Simulation summary

BaSrSi2N4 (Cmc21); PET-MAD-S 1.6 (machine-learned potential); ΔH_f: -1.40 eV per atom
InAlAsP (Pmm2), neutral P-on-As antisite, 32-atom cell; HSE06@PBE; calculated largest spacing between adjacent energy levels near the Fermi level: 1.828 eV; calculated E_LUMO − E_HOMO: 1.828 eV
BiSb3Se3Te3 (Cm); MACE-MPA-0+D3(BJ) (machine-learned potential); volume per atom: 29.4 Å³/atom
ordered CaI1.5Br0.5 (C2/m); GGA-PBEsol; m_e*: 0.65 m0